r2SCAN meta-GGA predicts that TaTi₇N₈ in Fm3̄m has a shear modulus of 199 GPa and a modulus of elasticity of 489 GPa. r2SCAN meta-GGA gives AlFe₁₄V in Cmmm a shear modulus of 78 GPa and a modulus of elasticity of 202 GPa. r2SCAN meta-GGA gives Mn3Co2 in R-3m a shear modulus of 79 GPa and a modulus of elasticity of 196 GPa. r2SCAN meta-GGA gives Al₆Fe₅Mn in Cmmm a shear modulus of 70 GPa and a modulus of elasticity of 178 GPa. r2SCAN+rVV10 predicts that Pt₅Ba₇ in C2/m has a shear modulus of 13 GPa and a modulus of elasticity of 35 GPa. r2SCAN+rVV10 gives In4SnSe8 in P-4 a shear modulus of 15 GPa and a modulus of elasticity of 38 GPa. r2SCAN+D4 gives TaHfSe in P4/nmm a shear modulus of 41 GPa and a modulus of elasticity of 103 GPa. r2SCAN meta-GGA gives PdHoAs in Pnma a shear modulus of 57 GPa and a modulus of elasticity of 147 GPa.